Simulation summary

Within r²SCAN+rVV10, the band of the Si-O stretch of OH bonded to Hf and Si (one mode per cell) at the reacting site before the step (O)2HfCl2* + H2O → (O)2HfCl(OH)* + HCl (earlier: HfCl4 binds at O-H and loses Cl as HCl, then the grafted group loses Cl as HCl to another O-H) on amorphous SiO2 surface carrying 4.1 × 10¹⁴ OH/cm² (lateral cell size 1.5 nm²) (remark: not checked against measurements; one small patch, and a learned potential made the glass) is found to have an infrared intensity (per cell, field normal to the surface) of 37 km/mol.